DFT results

Formula & Symmetry & Case & Functional & Remark & Result \\
\hline
Ag4MgSb2 & R-3m & - & r2SCAN & - & ε1 at 633 nm 13; imaginary dielectric function ε2(633 nm) 28 \\
Cs3SrAs2O8 & C2/m & - & r²SCAN shifted to the HSE06 gap & - & refractive index nb at 589 nm 1.71; refractive index (589 nm, 26° from c) 1.73; index of refraction at 589 nm along a principal axis tilted 35° from a 3.51 \\
Ca3AlSb3 & Pnma & - & r²SCAN+rVV10 & - & volume 29.3 A^3/atom \\
La3MnFeS7 & P63 & - & r2SCAN & - & elastic stiffness constant C11 109 GPa; elastic stiffness constant C12 38.4 GPa; elastic stiffness constant C13 46.9 GPa; elastic stiffness constant C33 70.0 GPa; elastic stiffness constant C44 32.8 GPa \\
CoPt9Al2 & P4/mmm & - & r2SCAN & - & density of states at the Fermi level 0.69 per eV per atom \\
C7H9FO3 & P212121 & - & r²SCAN+rVV10 & - & electron effective mass along a 5.6 m_e; effective mass of electrons along the crystallographic c axis 17 m_e; electron effective mass along [010] 48 m_e \\
GaCoTeO6 & P42nm & - & r²SCAN+U & - & electron effective mass m* 0.97 m_e \\
RbRhP2O8 & C2/m & - & r2SCAN & - & formation energy per atom -1.86 eV/atom \\
InNi4Y4 & C2/m & - & r2SCAN & - & energy width ΔE of the hyperbolic window 0.00 eV; average interband ε₂ between 800 and 2500 nm 39 \\
URbSbO6 & Imma & antimony-121 Mössbauer spectra & r2SCAN & - & isomer shift at Sb nuclei (InSb standard) 8.40 mm/s; signed quadrupole coupling constant (QCC) of Sb 2.37 mm/s; principal EFG component Vzz at the Sb site -5.40 ×10²¹ V/m²; η of the EFG at Sb 0.12 \\
CuYbPbSe3 & Pnma & - & r2SCAN & - & average net Bader charge per Pb atom 1.06 e; average net Bader charge per Yb atom 1.70 e; average net Bader charge per Cu atom 0.34 e; average net Bader charge per Se atom -1.03 e \\
LaPdAu4 & F-43m & - & r2SCAN & - & shortest Au–Au distance 2.75 Å; dNN(Pd–Au) 3.24 Å; dNN(La–Au) 3.25 Å \\
YNiIrSi2 & I-4m2 & 193Ir Mössbauer spectrum & r2SCAN & - & Ir Mössbauer shift δ (w.r.t. Ir metal) 0.44 mm/s \\
Pa2O4F & R-3m & - & HSE06 & - & largest absolute integrated magnetization in any Pa atomic sphere 0.41 Bohr magnetons \\
Sn3SeS2 & C2/c & - & r²SCAN+rVV10 & - & average atomic basin volume of tin from Bader analysis 22.5 Å3; average atomic basin volume of selenium from Bader analysis 29.2 Å3; average atomic basin volume of sulfur from Bader analysis 26.6 Å3 \\
Fe8Mn3Si5 & Pm-3m & - & r2SCAN & metallic, and in good metals electrons carry most of the heat & carrier thermal conductivity LσT at 300 K calculated with PBEsol 3.9 W/(m·K); bulk-to-shear modulus ratio 1.57; longitudinal acoustic velocity 7.70 km s⁻¹; shear sound velocity 4.52 km s⁻¹; average sound velocity 5.01 km s⁻¹; Debye temperature θD 678 K; minimum lattice contribution to the thermal conductivity 1.9 W/(m·K) \\